- W₃Re (space group P2/m): PET-OMAD-S (machine-learned potential) enthalpy of formation 0.04 eV per atom
- ZrCl (zirconium monochloride), sheet: DFT (LDA) enthalpy of formation -1.51 eV per atom
- TiSnSe₂S₂ (space group P3m1), (2+2) SL: PBE+D3(BJ) enthalpy of formation -0.81 eV per atom
- PdPb₄ (space group Ccce): RPBE (remark: doubtful: it includes the strain energy of another functional's geometry) enthalpy of formation -0.08 eV per atom